Crystal	System	Method	Remark	XPS chemical shift of As 3d5/2 vs. As bonded to 3 H in AsH3(g) [eV]	As 3d5/2 BE shift, initial-state part (reference: As bonded to 3 H in gas-phase AsH3) [eV]	Final-state relaxation contribution to the As 3d5/2 chemical shift from arsenic bonded to 3 hydrogen atoms in the free AsH3 molecule [eV]
surface-hydroxylated m-ZrO2(-111) (4.5 OH_br/nm²)	As atom (bonded to 3 H, and to Zr of the surface) of intact adsorbed AsH3, θ = 0.75 nm⁻²	r²SCAN ΔSCF on r²SCAN+rVV10 geometries	not checked against measurements	-0.95	0.53	-1.48